DFT results

According to DFT (r2SCAN), Au2PdAl (Fmmm) has a L* (CIELAB colour) of 80, a CIELAB red-green coordinate a* of 4, a b* of 4 and a CIELAB chroma C* of 5.
At the DFT (r2SCAN) level, SrPd5Bi2 (Immm) shows a L* (CIELAB colour) of 79, a CIELAB red-green coordinate a* of 1, a b* of 7 and a CIELAB chroma C* of 7.